Simulation summary

| formula | case | method | remark | shortest bond length between an Cl atom of the adsorbate and an N atom of the surface [Å] | shortest H···F hydrogen-bond distance (surface N-H donor) [Å] | largest change in chlorine-fluorine bond length on adsorption [Å] |
|---|---|---|---|---|---|---|
| ClF3 adsorbed on Si(100)-(2×1), with one NH2 and one H on each dimer, and every NH2 on the same side of the row | coverage 0.85 per nm², intact | r2SCAN+rVV10 | at best metastable, as a reacted form is lower in r2SCAN+rVV10 | 2.05 | 2.01 | 0.176 |